First-principles data

With r2SCAN+rVV10, we obtain for (cyclopentadienyl)tris(dimethylamido)hafnium adsorbed on AlN(0001) slab in which three of every four top aluminum atoms carry NH2 and the fourth carries NH3 (slab cell with a surface area of 1.00 nm²) (remark: the polar slab has an unscreened field) an adsorption-induced change in cell dipole moment, positive with the positive end outward of 0.04 e Å, a zero-point correction to the adsorption energy, ΔE_ZPE of 0.03 eV and a harmonic adsorption entropy at 250 °C and 1 bar of -216 J/(mol K).
With B2GP-PLYP-D3(BJ)//ωB97X-D3(BJ), we obtain for the gas-phase dissociative electron attachment e⁻ + Mo(MeCp)(CO)(NO) → Mo(CO)(NO) + MeCp⁻ (remark: not checked against measurements; the double hybrid and the other functionals disagree; a ground state's spin is unsure; spin-contaminated) a reaction threshold energy from thermochemistry at 0 K of 3.99 eV.
Calculations on a F atom occupying an O lattice site next to a Li atom occupying a Zn lattice site in wurtzite zinc(II) oxide in P6_3mc, hexagonal (charge 0, atom: O with 1 Li at 1.93 Å and 3 Zn at 1.93 to 1.94 Å, 1.9 Å from the defect) with r2SCAN ΔSCF (remark: such values missed their lab check) yield an O 1s BE shift vs. pristine crystal of -0.57 eV, an initial-state contribution to the O 1s core-level shift relative to the perfect crystal of -0.69 eV and a final-state relaxation contribution to the O 1s BE shift from the perfect-lattice value of 0.12 eV.
With ωB97X-D3(BJ), we obtain for gaseous Sn(tBu)(NMe2)3⁺ (doublet, cation of: (tert-butyl)tris(dimethylamido)tin) a net atomic charge of tin in the Hirshfeld scheme of 0.65 e, a Hirshfeld charge q(tBu) of 0.10 e, a lowest charge on any dimethylamino ligand from Hirshfeld population analysis of -0.07 e, a most positive Hirshfeld partial charge on a single N(CH3)2 ligand of 0.40 e, a Hirshfeld spin density on Sn of 0.02 and a Hirshfeld spin population on the tert-butyl ligand of 0.01.